| Crystal | Case | Method | Remark | Dopant or impurity segregation energy, bulk Rh substitutional site as zero (negative if trapped) [eV] |
|---|---|---|---|---|
| S at the fcc Rh Σ9 (221)[1-10] symmetric tilt GB | substituting for Rh on the boundary plane, one solute atom per 0.87 nm² | r²SCAN | this method missed its lab check | -1.33 |